Calculated properties

Zn<sub>2</sub>BaGe<sub>2</sub> [I4/mmm] by PBE → heat of formation -0.40 eV atom⁻¹
W<sub>2</sub>LuNaO<sub>8</sub> [I-4m2] by r2SCAN → heat of formation -2.65 eV atom⁻¹